Computed values

As measured, PtO (P42/mmc) has a highest zone-centre phonon of 657 cm⁻¹ (B1g, highest of Raman-active modes only, Raman scattering).
Task: estimate the PET-OMAD-S (machine-learned potential) result for PtS-type PtO (remark: without LO-TO splitting).
Answer: ω<sub>max</sub>(Γ) 632 cm⁻¹

Q: What does r²SCAN give for Sc4PdNi2Cu (R-3m) (remark: without LO-TO splitting)?
A: The ω<sub>max</sub>(Γ) is 259 cm⁻¹.

Task: estimate the PBEsol result for rhombohedral Mo<sub>2</sub>Si<sub>3</sub>C<sub>5</sub> (R3m, No. 160) (remark: without LO-TO splitting).
Answer: ω<sub>max</sub>(Γ) 828 cm⁻¹

Task: estimate the PBEsol result for orthorhombic SrLaNaSSe₂ (Cmcm) (remark: without LO-TO splitting).
Answer: ω<sub>max</sub>(Γ) 296 cm⁻¹

Task: estimate the r²SCAN result for orthorhombic In<sub>2</sub>Al<sub>2</sub>P<sub>3</sub>Bi (Amm2, No. 38) (remark: without LO-TO splitting).
Answer: ω<sub>max</sub>(Γ) 414 cm⁻¹

Q: What does r²SCAN give for orthorhombic Ga<sub>4</sub>PAsSb<sub>2</sub> (Amm2, No. 38) (remark: without LO-TO splitting)?
A: The ω<sub>max</sub>(Γ) is 321 cm⁻¹.

Q: What does HSE06 give for tetragonal TiV<sub>2</sub>N (P4/nmm, No. 129) (remark: without LO-TO splitting)?
A: The ω<sub>max</sub>(Γ) is 644 cm⁻¹.

Task: estimate the PBEsol result for KInCl3 (R3) (remark: without LO-TO splitting).
Answer: ω<sub>max</sub>(Γ) 248 cm⁻¹